Simulation summary

* amorphous Ga-Zn oxide (Ga:Zn = 2:1), O vacancy (charge +1; the missing O was bonded to 3 Ga; nearest metals Ga at 1.6 Å, Ga at 2.1 Å, Ga at 2.2 Å, Ga at 3.1 Å and Zn at 3.3 Å): HSE06 (remark: not checked against measurements; a learned potential made the glass) energy of charge state q minus the mean energy of states q−1 and q+1 (q is never stable when positive) 1.09 eV
* amorphous In-Zn-O with In:Zn = 2:1, O vacancy holding one H (charge 0; as H on metal; the missing O was bonded to 2 In and 1 Zn; nearest metals In at 2.1 Å, In at 2.2 Å, Zn at 2.8 Å, In at 3.5 Å and Zn at 3.7 Å): HSE06 (remark: not checked against measurements; a learned potential made the glass; it may ionize in a larger cell) energy of charge state q minus the mean energy of states q−1 and q+1 (q is never stable when positive) 0.61 eV